Calculated properties

| compound | space group | method | shear modulus (Hill average) [GPa] | Young's modulus (Hill average) [GPa] | elastic constant C11 [GPa] | elastic constant C12 [GPa] | elastic constant C13 [GPa] | elastic constant C33 [GPa] |
|---|---|---|---|---|---|---|---|---|
| Zn2BaSi | R-3m | MACE-MPA-0 (machine-learned potential) | 18.62 | 48.32 | 74.06 | 29.81 | 25.00 | 55.50 |
| ordered SrTe0.25Se0.75 | R-3m | SevenNet-l3i5 (machine-learned potential) | 18.93 | 48.63 | 60.82 | 23.04 | 28.43 | 56.53 |
| Al8CoFeTi2 | I4/mmm | PET-OMat-S (machine-learned potential) | 64.60 | 163.9 | 195.3 | 77.73 | 93.27 | 149.0 |
| Na2SiSO6 | R3 | SevenNet-0 (machine-learned potential) | 58.51 | 149.4 | 257.0 | 96.11 | 32.46 | 194.5 |